DFT results

* Sc5PSe4 (I4/m): DFT-HSE06 density of states within about 0.2 eV of the Fermi energy 0.303 states/eV per atom
* orthorhombic intermetallic Ni3AgCu2Al2 (Pmmm), constrained to the Pt3AgCu2Al2 lattice: r2SCAN+rVV10 density of states within about 0.2 eV of the Fermi energy 0.463 states/eV per atom
* tetragonal strontium rhodium zinc nitride Sr2RhZnN (P4/mmm): PBEsol+SOC density of states within about 0.2 eV of the Fermi energy 0.420 states/eV per atom
* monoclinic platinum tantalum telluride PtTa2Te6 (C2/m): HSE12s density of states within about 0.2 eV of the Fermi energy 0.368 states/eV per atom
* monoclinic intermetallic CrPt2 (Cm): DFT-HSE06 density of states within about 0.2 eV of the Fermi energy 0.447 states/eV per atom, degree of spin polarisation around EF 3.76 %, largest single-site spin moment (m_max) 3.618 μB
* ScIr2Hf (Fm-3m): v2-sregTM density of states within about 0.2 eV of the Fermi energy 0.802 states/eV per atom, average electron speed at the Fermi level 4.810 10⁵ m/s
* monoclinic zirconium titanium nitride ZrTiN2 (C2/m), under uniaxial strain of -3% in the [100] direction: MS2 density of states within about 0.2 eV of the Fermi energy 0.380 states/eV per atom
* tetragonal intermetallic Nb3Pt5 (P4/mmm): DFT-HSE06 density of states within about 0.2 eV of the Fermi energy 0.462 states/eV per atom
* Hf4C2AsS (P-6m2), +1% uniaxial strain along [0001], other dimensions held: SCAN+rVV10 density of states within about 0.2 eV of the Fermi energy 0.316 states/eV per atom
* La2Cr2CSi2 (I4/mmm), at 2 GPa: vdW-DF3-opt2 density of states within about 0.2 eV of the Fermi energy 0.891 states/eV per atom
* Pt6GaSn (Fm-3m), at 6 GPa: MS2 density of states within about 0.2 eV of the Fermi energy 0.472 states/eV per atom
* tetragonal intermetallic FeRu4In5 (P4/mmm), constrained to the FeCo4In5 lattice: DFT-r2SCAN density of states within about 0.2 eV of the Fermi energy 0.799 states/eV per atom, degree of spin polarisation around EF -16.65 %, largest single-site spin moment (m_max) 2.392 μB
* tetragonal tungsten antimonide W5Sb4 (I4/m): DFT-PBEsol density of states within about 0.2 eV of the Fermi energy 0.578 states/eV per atom
* Zr2AuAl3 (R-3m): DFT-HSE06 density of states within about 0.2 eV of the Fermi energy 0.426 states/eV per atom
* trigonal cesium thallium tantalum chloride CsTlTaCl6 (P3m1), -3% (0001) biaxial strain: r2SCAN-L density of states within about 0.2 eV of the Fermi energy 1.048 states/eV per atom, E(ε) − E(0) 10.21 meV atom⁻¹, ⟨σ∥⟩ (tension positive) -1.752 GPa
* cubic intermetallic MgTaCo2 (Fm-3m): MS1 density of states within about 0.2 eV of the Fermi energy 0.380 states/eV per atom, average electron speed at the Fermi level 4.390 10⁵ m/s, degree of spin polarisation around EF 78.48 %, largest single-site spin moment (m_max) 0.854 μB